{"formula": "clean Ru(0001)", "case": "tricarbonyl(trimethylenemethane)ruthenium adsorbed on a full inhibitor layer of pivalic acid (bound by tBuCOOH → C5H9O2* + ½ H2; 3.8 per nm²), less one molecule per cell,, supercell area 1.57 nm², p_gas = 10 Pa", "xc": "transition-state theory on rev-vdW-DF2//r2SCAN+rVV10", "remark": "not checked against measurements; it binds more strongly between the inhibitors; with estimated vibrations", "log10 θeq of the intact molecule at 250 °C, neglecting reactions": -10.3}
{"formula": "bare Mo(110)", "case": "bis(cyclopentadienyl)dihydridomolybdenum adsorbed on a full inhibitor layer of bis(dimethylamino)dimethylsilane (bound by SiMe2(NMe2)2 → SiC6H17N2* + ½ H2; 2.0 per nm²), 1.54 nm² cell, gas at 10 Pa", "xc": "transition-state theory on r2SCAN+rVV10", "remark": "not checked against measurements; with estimated vibrations", "log10 θeq of the intact molecule at 250 °C, neglecting reactions": -7.0}
{"formula": "bare Cu(111)", "case": "tricarbonyl(2,3-dimethylbutadiene)ruthenium adsorbed on a full inhibitor layer of ethanol (bound by EtOH → C2H5O* + ½ H2; 4.7 per nm²), less one molecule per cell,, 1.48 nm² cell, gas at 10 Pa", "xc": "transition-state theory on r2SCAN+rVV10", "remark": "not checked against measurements; with estimated vibrations", "log10 θeq of the intact molecule at 250 °C, neglecting reactions": -8.4}
{"formula": "bare W(110)", "case": "bis(ethylcyclopentadienyl)ruthenium adsorbed on a full inhibitor layer of (dimethylamino)trimethylsilane (bound by SiMe3(NMe2) → SiC5H14N* + ½ H2; 2.0 per nm²), 1.48 nm² cell, gas at 10 Pa", "xc": "transition-state theory on r2SCAN+rVV10", "remark": "not checked against measurements; with estimated vibrations", "log10 θeq of the intact molecule at 250 °C, neglecting reactions": -8.9}
{"formula": "amorphous Si3N4, surface groups: 4.3 NH2/nm² + 4.3 NH/nm²", "case": "tricarbonyl(trimethylenemethane)ruthenium adsorbed on a full inhibitor layer of acetylacetone (enol) (bound by Hacac + NH2* → C5H7O2* + NH3; 3.4 per nm²), supercell area 1.16 nm², p_gas = 10 Pa", "xc": "transition-state theory on rev-vdW-DF2//r2SCAN+rVV10", "remark": "not checked against measurements; one patch of a glass that a learned potential made; the slab has a lower form; with estimated vibrations", "log10 θeq of the intact molecule at 250 °C, neglecting reactions": -10.4}
{"formula": "Cu2O(100) with bridging OH at an areal density of 5.6/nm², standing in for copper's native oxide", "case": "MoCl5 adsorbed on a full inhibitor layer of aniline (bound by aniline + OH* → C6H6N* + H2O; 4.2 per nm²), less one molecule per cell,, supercell area 1.43 nm², p_gas = 10 Pa", "xc": "transition-state theory on HSE06-D3(BJ)//r2SCAN+rVV10", "remark": "not checked against measurements; its electronic state is in doubt; the adsorbed precursor is ionized, so this holds only at about one per cell; with estimated vibrations", "log10 θeq of the intact molecule at 400 °C, neglecting reactions": 0.0}
{"formula": "bare TiN(100)", "case": "bis(tert-butylimido)bis(dimethylamido)molybdenum adsorbed on a full inhibitor layer of trimethoxy(propyl)silane (bound by Si(nPr)(OMe)3 → SiC5H13O2* + CH3O*; 1.7 per nm²), less one molecule per cell,, 1.78 nm² cell, gas at 10 Pa", "xc": "transition-state theory on r2SCAN+rVV10", "remark": "not checked against measurements; with estimated vibrations", "log10 θeq of the intact molecule at 250 °C, neglecting reactions": -7.7}
{"formula": "model SiOCH: methylated a-SiO2, 2.8 Si-CH3 nm⁻², 1.4 OH nm⁻²", "case": "bis(ethylcyclopentadienyl)ruthenium adsorbed on a full inhibitor layer of butyltrihydroxysilane (bound by Si(nBu)(OH)3 → SiC4H11O3* + H*; 2.8 per nm²), supercell area 1.45 nm², p_gas = 10 Pa", "xc": "transition-state theory on rev-vdW-DF2//r2SCAN+rVV10", "remark": "not checked against measurements; one patch of a glass that a learned potential made; the slab may have a lower form; with estimated vibrations", "log10 θeq of the intact molecule at 250 °C, neglecting reactions": -7.8}
{"formula": "a-Al2O3 with a surface OH coverage of 7.2 per nm²", "case": "MoCl5 adsorbed on a full inhibitor layer of (dimethylamino)trimethylsilane (bound by SiMe3(NMe2) + H* → SiC3H9* + C2H7N; 2.7 per nm²), less one molecule per cell,, supercell area 1.11 nm², p_gas = 10 Pa", "xc": "transition-state theory on optB88-vdW//r2SCAN+rVV10", "remark": "not checked against measurements; one patch of a glass that a learned potential made; the slab has a lower form; with estimated vibrations", "log10 θeq of the intact molecule at 400 °C, neglecting reactions": -1.3}
{"formula": "hydroxylated monoclinic ZrO2(-111) with 4.5 bridging OH nm⁻²", "case": "butanal adsorbed, supercell area 1.33 nm², p_gas = 10 Pa", "xc": "transition-state theory on ωB97M-V//r2SCAN+rVV10", "remark": "not checked against measurements; includes a rearrangement of the surface", "log10 θeq of the intact molecule at 250 °C, neglecting reactions": -2.9}
{"formula": "a-HfO2 with a surface OH coverage of 6.7 per nm²", "case": "MoO2Cl2 adsorbed on a full inhibitor layer of acetylacetone (enol) (bound by Hacac + OH* → C5H7O2* + H2O; 3.3 per nm²), less one molecule per cell,, supercell area 1.19 nm², p_gas = 10 Pa", "xc": "transition-state theory on r2SCAN+rVV10", "remark": "not checked against measurements; one patch of a glass that a learned potential made; with estimated vibrations", "log10 θeq of the intact molecule at 400 °C, neglecting reactions": -4.7}
{"formula": "amorphous MoO3 surface bearing 4.1 OH groups per square nanometer, a model of the native oxide on Mo metal", "case": "(benzene)(1,3-cyclohexadiene)ruthenium adsorbed, supercell area 1.46 nm², p_gas = 10 Pa", "xc": "transition-state theory on r2SCAN+rVV10", "remark": "not checked against measurements; one patch of a glass that a learned potential made", "log10 θeq of the intact molecule at 250 °C, neglecting reactions": 0.0}